Computed values

Compound & Space group & Case & Functional & Remark & Transition level above the valence band top at a hydrostatic volume change of -1.5% (0/-1) [eV] & Transition level above the valence band top at a hydrostatic volume change of +1.5% (0/-1) [eV] & Transition level above the valence band top at -2% biaxial strain in the (001) plane (0/-1) [eV] & Transition level above the valence band top at +2% biaxial strain in the (001) plane (0/-1) [eV] & Transition level above the valence band top at -1% strain under uniaxial stress along [100] in the most favourable orientation (0/-1) [eV] & Transition level above the valence band top at +1% strain under uniaxial stress along [100] in the most favourable orientation (0/-1) [eV] \\
\hline
alpha-Al₂O₃ & R3̄c & O-site N (NO), lowest formation energy configuration for each q & DFT-HSE06 & the supercell may bias an open shell's anisotropy; not checked against measurements & 2.959 & 2.916 & 2.944 & 2.734 & 2.937 & 2.915 \\